Calculated properties

formula; case; functional; remark; result
a 5-atom Ag cluster on Si(111), with one H on each top Si atom; lowest form found, unreacted with the surface; rev-vdW-DF2; "the same calculation in r2SCAN+rVV10 missed its lab check; rests on an intact structure that is metastable against reacting with the surface; a cluster changed between flat and heaped in this method; the flat form isn't level"; ΔE for detaching one adatom to infinite separation on the surface 1.26 eV
6-atom Mo cluster on a θ-TaN(0001) slab whose next N plane is replaced entirely by NH; most stable configuration found, no reaction with the surface; PBEsol; "the same calculation in r2SCAN+rVV10 missed its lab check; a much lower form may have been missed; a larger cell may hold a lower, longer shape; rests on an intact structure that is metastable against reacting with the surface; an idealized termination"; ΔE for detaching one adatom to infinite separation on the surface 1.84 eV
a 4-atom Fe cluster on bare TiN(111), ending in Ti; lowest form found, unreacted with the surface; r2SCAN+rVV10; "this method missed its lab check; the program warned about an electronic state; the slab's magnetism may be an artefact; its magnetic state differs between methods"; ΔE for detaching one adatom to infinite separation on the surface 0.44 eV
a 6-atom Rh cluster on α-cristobalite SiO2(101) with 4.9 single silanols per nm²; lowest form found, unreacted with the surface; PBEsol; "the same calculation in r2SCAN+rVV10 missed its lab check; may include a change of the surface itself; rests on an intact structure that is metastable against reacting with the surface"; "ΔE for detaching one adatom to infinite separation on the surface 2.86 eV; fragmentation energy, N → 3 + 3 atoms, both fragments adsorbed 4.63 eV"
Al_4 on hydroxylated α-Al₂O₃(0001) (15.3 bridging OH nm⁻²); most stable configuration found, no reaction with the surface; rev-vdW-DF2; "the same calculation in r2SCAN+rVV10 missed its lab check; may include a change of the surface itself; rests on an intact structure that is metastable against reacting with the surface; a cluster changed between flat and heaped in this method; the flat form isn't level"; ΔE for detaching one adatom to infinite separation on the surface 1.14 eV
5-atom Rh cluster on a free-standing MoS₂ monolayer with 1/16 of the top-layer S atoms removed; most stable configuration found, no reaction with the surface; PBEsol; "the same calculation in r2SCAN+rVV10 missed its lab check; each separated part has a vacancy of its own; rests on an intact structure that is metastable against reacting with the surface"; ΔE for detaching one adatom to infinite separation on the surface -0.74 eV
adsorbed tungsten cluster of 4 atoms on clean TiC(100); most stable configuration found, no reaction with the surface; r2SCAN+rVV10; "this method missed its lab check; rests on an intact structure that is metastable against reacting with the surface"; ΔE for detaching one adatom to infinite separation on the surface 2.97 eV
Ti ad-cluster of 3 atoms on Ti(0001); most stable configuration found, no reaction with the surface; PBEsol; "the same calculation in r2SCAN+rVV10 missed its lab check; includes a change of the slab's own moment; the program warned about an electronic state; the slab's magnetism may be an artefact"; ΔE for detaching one adatom to infinite separation on the surface 0.93 eV